Calculated properties

a-HfO2 (6.7 OH/nm²), reaction ZnEt2 → ZnEt* + Et* (ZnEt2 = diethylzinc), cell footprint 1.19 nm², gas pressure set to 10 Pa by transition-state theory on HSE06-D3(BJ)//r2SCAN+rVV10 (remark: r2SCAN+rVV10 missed its lab check on sticking probabilities; one patch of a glass that a learned potential made; with estimated vibrations) -> log10 of the forward rate constant from the adsorbed state (s⁻¹) at 250 °C 6.9